DFT results

According to MS2, GaScB₂O₆ (space group No. 148) (remark: doubtful) has a harmonic mean of the directional hole effective masses of 2.231 m_0.
At the r2SCAN meta-GGA level, Ta₂FeBa₃O₉ (space group No. 164) (-3% biaxial strain in the (0001) plane) (remark: doubtful) shows a total energy per atom referenced to zero strain of 25.76 meV/atom.
According to HSE06+D3, HfZrSeO5 (space group Pm) (-1% uniaxial strain along [010]) has a calculated minimum direct energy gap of 1.876 eV, a total energy per atom referenced to zero strain of 1.314 meV/atom and a uniaxial stress σ (positive in tension) of -3.028 GPa.
At the DFT-LDA level, HfRh5 (space group Cmmm) (on the lattice of TiRh5) shows an electronic DOS in a window of about ±0.2 eV centered on the Fermi energy of 1.079 states/eV per atom.